First-principles data

α-Ga2O3 (R-3c) with 1.56 % of the Ga atoms substituted by Ta, i.e. 6.5×10²⁰ Ta per cm³, periodic array of neutral dopants, at the undoped r2SCAN lattice, site symmetry 1, no spin-orbit coupling by TASK on r²SCAN geometries (remark: not checked against measurements; another form is close in energy, and other methods may prefer it; dopant states pin the Fermi level, so the carrier count is an estimate) -> calculated mean energy of the majority-spin Ta d level in the gap (above the valence band edge) 4.31 eV, calculated bottom of the majority-spin Ta d level in the gap (above the valence band edge) 4.31 eV, calculated top of the majority-spin Ta d level in the gap (above the valence band edge) 4.31 eV, filling of the majority-spin Ta d level in the gap 100 %, share on Ta of the majority-spin Ta d level in the gap 78 %
gas-phase dissociative electron capture by MoF5(hmds) giving neutral MoF5 and the hexamethyldisilazide anion, hmds: bis(trimethylsilyl)amido by B2GP-PLYP-D3(BJ)//ωB97X-D3(BJ) (remark: not checked against measurements) -> thermochemical threshold energy at 0 K 0.27 eV
alpha-gallium nitride, substitutional manganese impurity at the gallium site next to a substitutional aluminum impurity at the gallium site (Mn_Ga–Al_Ga), charge +1, spin 3/2, about C1 symmetry, nucleus: Mn with 4 N at 1.87 to 1.93 Å, part of the defect and with the most spin by HSE06 hybrid DFT -> net spin on the atom (in its Voronoi cell) 3.124 electrons, net s spin on the atom (in its PAW sphere) 0.022 electrons, net p spin on the atom (in its PAW sphere) 0.024 electrons, net d spin on the atom (in its PAW sphere) 3.026 electrons
VN (vanadium nitride) [P-6m2], Mg impurity, rich limits set by the pure elements or spontaneous vacancies, ignoring other compounds by optB86b-vdW on r²SCAN geometries (remark: not checked against measurements; a structure wasn't relaxed in its final electronic state) -> equilibrium activation energy of diffusion as an interstitial, from its most stable site (V-rich) 8.38 eV, equilibrium activation energy of diffusion as an interstitial, from its most stable site (N-rich) 11.11 eV
zincite (zinc oxide), substitutional aluminum impurity at the zinc site next to a substitutional silver impurity at the zinc site (Al_Zn–Ag_Zn), in its lowest form at each charge by HSE06 hybrid DFT (remark: not checked against measurements) -> transition level above the valence band top at a hydrostatic volume change of -1.5% (+1/0) 0.772 eV, transition level above the valence band top at a hydrostatic volume change of +1.5% (+1/0) 0.774 eV, transition level above the valence band top at +2% biaxial strain in the (001) plane (+1/0) 0.898 eV, transition level above the valence band top at -1% strain under uniaxial stress along [100] in the most favourable orientation (+1/0) 0.749 eV, transition level above the valence band top at +1% strain under uniaxial stress along [100] in the most favourable orientation (+1/0) 0.785 eV
a-GaZnO (Ga:Zn = 1:5), O atom (bonded to 4 Zn; 3.42 Å from the defect) at interstitial H (charge +1; as a hydroxyl; nearest metals Zn at 2.3 Å, Zn at 2.3 Å, Zn at 2.4 Å, Zn at 2.6 Å and Zn at 2.9 Å) by HSE06 on r²SCAN geometries (remark: such values missed their lab check; a learned potential made the glass) -> quadrupole coupling C_Q of ¹⁷O 1.93 MHz
Ba(C3H3O4)(H2O)8+ = Ba(C3H2O4)(H2O)6 + 2 H2O + H+ (aqueous), ligand, in any protonation state: malonate by r²SCAN-D4/SMD//B3LYP-D4 with 12 explicit outer waters (remark: the same calculation in ωB97M-V/SMD missed its lab check; the method's mean absolute error on like measurements is 2.6 log units) -> pKa at 25 °C 4.8
zinc-blende SiGe [F-43m], Au on Si's site, an ordered alloy, in its lowest form at each charge by HSE06 hybrid DFT (remark: the spin is unsure; not checked against measurements) -> transition level above the valence band top at a hydrostatic volume change of -1.5% (0/-1) 0.476 eV, transition level above the valence band top at a hydrostatic volume change of +1.5% (0/-1) 0.478 eV, transition level above the valence band top at -2% biaxial strain in the (001) plane in the most favourable orientation (0/-1) 0.463 eV, transition level above the valence band top at +2% biaxial strain in the (001) plane in the most favourable orientation (0/-1) 0.238 eV, transition level above the valence band top at +1% strain under uniaxial stress along [110] in the most favourable orientation (0/-1) 0.461 eV
GaN (P63mc) with Ti on 2.78% of the Ga sites (1.2×10²¹ cm⁻³), periodic array of neutral dopants, at the undoped r2SCAN lattice, site symmetry m, no spin-orbit coupling by TASK on r²SCAN geometries (remark: not checked against measurements; another form is close in energy, and other methods may prefer it; dopant states pin the Fermi level, so the carrier count is an estimate) -> share of the conduction band edge on Ti 0.4 %, spin splitting of the conduction band edge (minority minus majority) 0.013 eV
tetragonal hafnia, substitutional lithium impurity at the hafnium site (Li_Hf), in the growth that favours it most, with chemical potentials relative to the elements of -2.84 eV for Li and -9.07 eV for Hf by r²SCAN with HSE06 band edges (remark: not converged with the cell's size; not checked against measurements) -> formation energy with Fermi level at valence band top (charge +2) 1.83 eV, formation energy with Fermi level at valence band top (charge +1) 2.59 eV, formation energy with Fermi level at valence band top (charge 0) 4.59 eV, formation energy with Fermi level at valence band top (charge -1) 5.57 eV, formation energy with Fermi level at valence band top (charge -2) 7.70 eV, formation energy with Fermi level at valence band top (charge -3) 8.71 eV
Eu-substituted m-phase ZrO2 (P21/c) with a Eu cation fraction of 6.25% and a compensating O-vacancy fraction of 1.56%, stress-free, one quasi-random Zr30Eu2O63 cell by r2SCAN meta-GGA (remark: not checked against measurements) -> shortest edge of the pseudocubic cell 5.195 Å, middle edge of the pseudocubic cell 5.234 Å, longest edge of the pseudocubic cell 5.364 Å
tetragonal STO, substitutional platinum impurity at the titanium site (Pt_Ti), net spin 1 μB at charge +1 and 0 μB at charge 0 by r2SCAN meta-GGA (remark: depends on the cell's size; may include a distortion of the host itself; such energies were too low in their lab check) -> vertical emission energy if radiative (electron capture at charge +1) 1.40 eV, vertical photoionization energy (hole release from charge +1) 0.90 eV
freestanding (-111)-oriented monoclinic ZrO2 (P21/c) thin film with a thickness of 6 cation layers, bare, doped with 1 Be for Zr and 1 O vacancy per 44 Å² cell, dopants in the middle layers by one-shot HSE06 on r²SCAN+rVV10 orbitals and geometries (remark: not checked against measurements) -> solution energy (taking up wurtzite BeO and giving off monoclinic ZrO2) 2.955 eV per Be
α-cristobalite SiO2(101) with 4.9 Q³ silanols/nm², Hf atom (in a molecule with no bond to the surface; bonded to 12 C) of intact adsorbed HfCp2Me2, coverage 0.61 per nm² by PBEsol ΔSCF on r²SCAN+rVV10 geometries (remark: its lab check passed, but had no case like this; its calibration, in a metal, may not carry over; less sure for a transition metal in a compound) -> core-level Hf 4f7/2 binding energy (from the vacuum level of the adsorbate-free surface, calibrated to one measured line) 20.55 eV
B1 magnesium oxide, substitutional boron impurity at the magnesium site next to a substitutional aluminum impurity at the magnesium site (B_Mg–Al_Mg), charge +1, spin 1/2, about Cs symmetry, nucleus: Al with 6 O at 1.91 to 2.07 Å, part of the defect, 3.5 Å from the atom with the most spin by HSE06 hybrid DFT (remark: the sign means little, as η is near 1) -> quadrupole coupling eQVzz/h of ²⁷Al -2.30 MHz, field-gradient asymmetry η 0.91
aqueous cleavage of the Si-H bond of SiH-H on an edge of a ten-atom cage cut from silicon and capped with H, as on a (100) face (a cluster model of silicon) by water (helped by H3PO4), 3 further explicit waters, etchant at 1 mol/L, direct path with no adduct by LC-ωPBE-D3(BJ)/SMD//B3LYP-D4 (remark: this method missed its lab check) -> Gibbs energy of the reactant complex relative to the separated reactants (25 °C) 21.3 kJ/mol, Gibbs energy of the transition state relative to the separated reactants (Si-O forms, Si-H breaks and 4 H transfers, 25 °C) 134.6 kJ/mol, Gibbs energy of the product complex relative to the separated reactants (25 °C) -17.1 kJ/mol
α-quartz germania [P3_121], interstitial hydrogen atom next to a substitutional hafnium impurity at the germanium site (H_i–Hf_Ge), charge +1, atom: Hf with 4 O at 1.91 to 2.08 Å, part of the defect by HSE06 ΔSCF on r²SCAN geometries (remark: such values missed their lab check, which had only other elements; the frozen core may make Hf's shifts 10 to 20% too large) -> core-level Hf 4f binding-energy shift (relative to Hf on Ge's site at charge 0) 1.32 eV
amorphous In-Ga-Zn oxide (In:Ga:Zn = 1:4:1), hydroxyl's O at interstitial H (charge +1) by HSE06 ΔSCF on r²SCAN geometries (remark: a learned potential made the glass; some sites include a lasting rearrangement of the glass) -> scatter (1σ) of the core-level O 1s binding-energy shift (over 32 sites) 0.38 eV
a-InZnO (In:Zn = 1:2), Zn atom (neighbours O at 1.92, 1.99 and 2.00 Å; H at 1.75 Å; nearest metal Zn at 3.02 Å; 1.75 Å from the defect) at an O vacancy holding two H (charge 0; as two H on metals; the missing O was bonded to 1 In and 3 Zn; nearest metals Zn at 1.9 Å, Zn at 2.0 Å, In at 2.1 Å, Zn at 2.7 Å and Zn at 2.9 Å) by HSE06 on r²SCAN geometries (remark: such values missed their lab check; a learned potential made the glass) -> quadrupole coupling C_Q of ⁶⁷Zn 18.9 MHz, field-gradient asymmetry η 0.60
amorphous In-Ga oxide (In:Ga = 1:2), 12 O atoms (those within 4 Å of the defect) at an O vacancy (charge 0; the missing O was bonded to 3 Ga; nearest metals Ga at 1.6 Å, Ga at 2.0 Å, Ga at 2.1 Å, In at 3.3 Å and Ga at 3.4 Å) by r2SCAN meta-GGA (remark: not checked against measurements; a learned potential made the glass; includes a lasting rearrangement of the glass) -> mean initial-state O 1s binding-energy shift (relative to the same atoms without the defect) 0.16 eV
RuSi (ruthenium monosilicide) [Pm-3m], diffusion of interstitial tungsten by r2SCAN meta-GGA (remark: not checked against measurements) -> migration barrier (in all three dimensions) 1.55 eV, solution energy at the highest saddle (against bulk W) 9.95 eV, energy of the true interstitial above the lowest form, where it takes a host atom's site 1.01 eV, migration barrier as a true interstitial, never resting on a host atom's site 0.55 eV
crystalline InAs (F-43m) containing 6.25 N_As impurities per hundred As sites (1.1×10²¹ cm⁻³), periodic array of neutral dopants, at the undoped r2SCAN+rVV10 lattice, no spin-orbit coupling by TASK on r²SCAN geometries (remark: not checked against measurements) -> shift of the valence band edge on doping (aligned at the host's cores) -0.065 eV, spectral weight kept by the valence band edge 91 %, share of the valence band edge on N 2.7 %, shift of the conduction band edge on doping (aligned at the host's cores) -0.568 eV, spectral weight kept by the conduction band edge 83 %, share of the conduction band edge on N 5.1 %
InSb (indium antimonide) [F-43m], in shear on (111) along [1-10], other stresses relaxed by r2SCAN meta-GGA -> distance between the In-Sb neighbours that the load stretches most (at 0% shear strain) 2.840 Å, distance between the In-Sb neighbours that the load stretches most (at 1.4% shear strain) 2.840 Å, distance between the In-Sb neighbours that the load stretches most (at 3.5% shear strain) 2.841 Å, distance between the In-Sb neighbours that the load stretches most (at 7% shear strain) 2.845 Å, distance between the In-Sb neighbours that the load stretches most (at 10.5% shear strain) 2.851 Å, distance between the In-Sb neighbours that the load stretches most (at 14% shear strain) 2.859 Å
Al–acac bond scission in Al(acac)Cl2* yielding AlCl2* + acac* on Al-terminated NiAl(100), acac: acetylacetonate by optB88-vdW//rev-vdW-DF2 (remark: the same calculation in rev-vdW-DF2 missed its lab check; DFT didn't follow the whole path) -> energy of the transition state relative to the gas-phase reactant -2.79 eV
[Co(C2H7NO)(H2O)4]3+ + C2H7NO = [Co(C2H7NO)2(H2O)2]3+ + 2 H2O (aqueous), ligand, in any protonation state: ethanolamine by LC-ωPBE-D3(BJ)/SMD//B3LYP-D4 with no outer waters (remark: the same calculation in ωB97M-V/SMD missed its lab check; the method's mean absolute error on like measurements is 10.4 log units) -> log10 of the binding constant at 25 °C 17.4
Ru(0001), with a quarter layer of O in hcp hollows (2×2), band of the symmetric Ru-C stretch of CH bonded to two C and Ru (one mode per cell) at the reacting site after the step RuCp2 → C10H9Ru* + H* (RuCp2 dissociates at a C-H bond of a ring), 1.0 nm² cell by r²SCAN+rVV10 (remark: not checked against measurements; the product may have lower forms) -> infrared intensity (per cell, field normal to the surface) 1.7 km/mol
RuAl (ruthenium aluminide) [Pm-3m], self-supporting film (orientation (111), thickness 0.78 nm), 9 atomic layers, both faces Al-terminated, with 6.5 H atoms/nm² adsorbed in an ordered layer on the top face, 300 K, current along [10-1], by projection on atomic spheres by r2SCAN meta-GGA -> share of the ballistic conductance (layer 5 from the top, Al) 0.6 %
monolayer AlSe (GaSe type) on monolayer SnS2, antiparallel-stacked, AbC BaaB, sites lettered from the bottom, anions in capitals, strained to a common lattice by DFT-LDA (remark: not checked against measurements) -> valence band maximum relative to the vacuum above -6.001 eV, conduction band minimum relative to the vacuum above -5.413 eV
Co/Si-terminated CoSi(100) with one Si atom 0.6 Å below the surface replaced by Sc by BEEF-vdW on rescaled rev-vdW-DF2 geometries (remark: the same calculation in rev-vdW-DF2 missed its lab check on pure metals; the clean slab may be magnetic) -> substitution energy (Sc taken from solid Sc, Si returned to solid Si) -0.05 eV
a-GaZnO (Ga:Zn = 5:1), O atom (bonded to 2 Ga and 2 Zn; 3.56 Å from the defect) at interstitial H (charge +1; as a hydroxyl; nearest metals Ga at 2.4 Å, Zn at 2.6 Å, Ga at 2.6 Å, Zn at 3.1 Å and Ga at 3.1 Å) by r2SCAN meta-GGA (remark: such values missed their lab check; a learned potential made the glass; includes a lasting rearrangement of the glass; the sign means little, as η is near 1) -> quadrupole coupling C_Q of ¹⁷O 3.23 MHz, field-gradient asymmetry η 0.91
unfunctionalized RuO2(110), ordered monolayer of the amine C8H19N (R-NH2 → RNH2*, R = octyl), 2.55 molecules per nm², 1 per cell by BEEF-vdW on rev-vdW-DF2 geometries (remark: this kind of calculation missed its lab check; r2SCAN+rVV10's magnetism here may be an artefact; such changes were mostly too negative; without spin, though the layer may be magnetic) -> change in work function on coating -1.74 eV
HfSiO4 [I41/amd], Mn on Hf's site, charge +1, spin 2, about Cs symmetry, nucleus: O with 1 Si at 1.65 Å, 1 Mn at 1.90 Å and 1 Hf at 2.38 Å, 1.9 Å from the atom with the most spin by HSE06 hybrid DFT (remark: the ground state is unsure) -> principal ¹⁷O hyperfine value (smallest in size) -0.01 MHz, principal ¹⁷O hyperfine value (middle in size) -2.13 MHz, principal ¹⁷O hyperfine value (largest in size) 6.96 MHz, core-polarization part of the isotropic ¹⁷O hyperfine coupling -0.31 MHz